First-principles data

crystal, symmetry, system, method, remark, result
VWGeSi3, P4mm, "(110) surface, 11.3 Å film", HSE, -, density of states within about 0.2 eV of the Fermi level 0.416 states/eV per atom
PtPd₃Au₂, P4/mmm, -, r²SCAN, -, density of states within about 0.2 eV of the Fermi level 1.162 states/eV per atom
Y₃PtZn₂, P-3m1, -, GGA-PBEsol, -, density of states within about 0.2 eV of the Fermi level 0.602 states/eV per atom; shear modulus (Hill average) 38.35 GPa; Young's modulus (Hill average) 99.98 GPa; elastic constant C11 141.6 GPa; elastic constant C12 63.21 GPa; elastic constant C13 52.60 GPa
BaIr₂PdGa₄, R-3m, "(11-20) face, 6.4 Å thin film", BEEF-vdW, doubtful, density of states within about 0.2 eV of the Fermi level 0.624 states/eV per atom
CoCu₄Al₅, C2/m, "(010) face, 6.0 Å thin film", r²SCAN, -, density of states within about 0.2 eV of the Fermi level 0.449 states/eV per atom
WRhPt, Imm2, "(100) face, 6.8 Å thin film", r²SCAN, -, density of states within about 0.2 eV of the Fermi level 0.945 states/eV per atom
CoNiB, Fdd2, "(010) surface, 9.2 Å film", r2SCAN-L, -, density of states within about 0.2 eV of the Fermi level 0.944 states/eV per atom
Y₂SiSe, R-3m, "(11-20) face, 12.1 Å thin film", HSE, -, density of states within about 0.2 eV of the Fermi level 0.198 states/eV per atom
Pd6Zn2B, Fm-3m, "(111) surface, 4.6 Å film", r²SCAN, doubtful, density of states within about 0.2 eV of the Fermi level 0.405 states/eV per atom
manganese aluminum, Pm-3m, "(110) face, 6.2 Å thin film", GGA-PBEsol, -, density of states within about 0.2 eV of the Fermi level 0.783 states/eV per atom; spin polarisation near the Fermi level -47.60 %; largest spin moment on one atom 2.758 μB
ZrPtSe₂Te₂, Cm, "freestanding sheet, 2-layer-thick film", rev-vdW-DF2, -, density of states within about 0.2 eV of the Fermi level 0.232 states/eV per atom
Pt₂In₃, -, "thin (0001)-oriented layer, thickness ≈ 11 Å, Sn substituted for the outermost In", LDA, -, density of states within about 0.2 eV of the Fermi level 0.492 states/eV per atom
VRu₃Ge₂, P4/mmm, "(101) face, 11.3 Å thin film", GGA-PBEsol, -, density of states within about 0.2 eV of the Fermi level 0.628 states/eV per atom; largest spin moment on one atom 0.000 μB
Pd₂Ag₅, C2/c, "(001) face, 3.7 Å thin film", HSE, -, density of states within about 0.2 eV of the Fermi level 0.336 states/eV per atom
tin sesquiselenide, R-3m, "freestanding sheet, 3-layer-thick film", PBEsol+D3(BJ), -, density of states within about 0.2 eV of the Fermi level 0.397 states/eV per atom
Nb₄N₅, I4/m, -, MS-PBEl, -, density of states within about 0.2 eV of the Fermi level 0.203 states/eV per atom
Heusler YPd₂Sn, -, "(110) face, 9.5 Å thin film", HSE, -, density of states within about 0.2 eV of the Fermi level 0.493 states/eV per atom
ZrNb4Mn5, P4/mmm, "(101) surface, 11.9 Å film", WC, -, density of states within about 0.2 eV of the Fermi level 0.614 states/eV per atom; spin polarisation near the Fermi level -0.73 %; largest spin moment on one atom 3.409 μB
La₂InGe, Amm2, "(110) face, 9.4 Å thin film", GGA-PBEsol, -, density of states within about 0.2 eV of the Fermi level 0.945 states/eV per atom
SrCuP, P-6m2, "(11-20) face, 14.1 Å thin film", GGA-PBEsol, -, density of states within about 0.2 eV of the Fermi level 0.142 states/eV per atom
UCuBi2, P4/nmm, -, r²SCAN, not the ground state, density of states within about 0.2 eV of the Fermi level 1.111 states/eV per atom; spin polarisation near the Fermi level 76.87 %; largest spin moment on one atom 2.494 μB
AuPd₂InSn₂, P-3m1, "(11-20) face, 6.8 Å thin film", GGA-PBEsol, -, density of states within about 0.2 eV of the Fermi level 0.357 states/eV per atom
Ag6Al, R-3, "(0001) surface, 11.6 Å film", LDA, -, density of states within about 0.2 eV of the Fermi level 0.340 states/eV per atom
RuNi₄, Immm, "(001) face, 18.6 Å thin film", r2SCAN-L, -, density of states within about 0.2 eV of the Fermi level 1.459 states/eV per atom
CaGa4, I4/mmm, -, BEEF-vdW, -, density of states within about 0.2 eV of the Fermi level 0.208 states/eV per atom
Co₃Cu₄, R3m, "(11-20) face, 3.7 Å thin film", r2SCAN+rVV10, -, density of states within about 0.2 eV of the Fermi level 0.462 states/eV per atom; largest spin moment on one atom 2.093 μB
MgY₂Ga₂, P4/mbm, "(100) face, 3.7 Å thin film", vdW-DF3-opt2, -, density of states within about 0.2 eV of the Fermi level 1.236 states/eV per atom
dihafnium silicide, P-62m, -, vdW-DF2, -, density of states within about 0.2 eV of the Fermi level 0.483 states/eV per atom
Sc₄PdIn₃, -, "thin (110)-oriented layer, ~9 Å thick, indexed on the ordered crystal's axes", GGA-PBEsol, -, density of states within about 0.2 eV of the Fermi level 0.861 states/eV per atom
RhNiSi₄, R-3m, "(11-20) face, 7.8 Å thin film", r2SCAN+rVV10, -, density of states within about 0.2 eV of the Fermi level 0.348 states/eV per atom
VCr₂Mn₃, P4/mmm, "(101) face, 8.0 Å thin film", r2SCAN+rVV10, -, density of states within about 0.2 eV of the Fermi level 0.958 states/eV per atom
Ta₂V₂C₃, C2/m, "(001) face, 10.0 Å thin film", GGA-PBEsol, -, density of states within about 0.2 eV of the Fermi level 0.540 states/eV per atom